DFT results

We ran r2SCAN+rVV10 on t-phase Hf₀.₅Zr₀.₅O₂ (space group P42/nmc) with 6.25 cation% Y and 6.25 cation% Ta (σ = 0, single SQS configuration, Hf₁₄Zr₁₄Y₂Ta₂O₆₄) and found that its effective CN of Ta is 4.9, its average length of bonds to Ta is 1.956 Å, its effective CN of O is 3.2 and its average length of bonds to O is 2.138 Å. We ran r2SCAN+rVV10 on the polar o-phase of HfO₂ (space group Pca2_1) doped with Ta at 12.5% of cation sites and charge-balanced by vacancies on 3.12% of cation sites (σ = 0, single SQS configuration, Hf₂₇Ta₄O₆₄) and found that its effective CN of Ta is 6.4, its average length of bonds to Ta is 2.035 Å, its effective CN of Hf is 6.7, its average length of bonds to Hf is 2.127 Å, its effective CN of O is 3.3 and its average length of bonds to O is 2.112 Å. We ran r2SCAN+rVV10 on Hf₀.₅Zr₀.₅O₂ in the antipolar Pbca structure, dual-substituted on the cation sublattice with 6.25% Lu and 6.25% Ta (σ = 0, single SQS configuration, Hf₁₄Zr₁₄Lu₂Ta₂O₆₄) and found that its effective CN of Ta is 6.8, its average length of bonds to Ta is 2.052 Å, its effective CN of O is 3.4 and its average length of bonds to O is 2.135 Å. When t-phase Hf₀.₅Zr₀.₅O₂ (space group P42/nmc) with 6.25 cation% In and 6.25 cation% Ta (σ = 0, single SQS configuration, Hf₁₄Zr₁₄In₂Ta₂O₆₄) is calculated with r2SCAN+rVV10, the effective CN of Ta is 5.8, the average length of bonds to Ta is 2.011 Å, the effective CN of O is 3.2 and the average length of bonds to O is 2.130 Å.